gaseous BeCl2⁻ (doublet, anion of: beryllium dichloride) was studied in ωB97X-D3(BJ), where its centre-to-ligand Be–Cl distance equals 1.940 angstrom and its Cl–Be–Cl angle equals 121 °.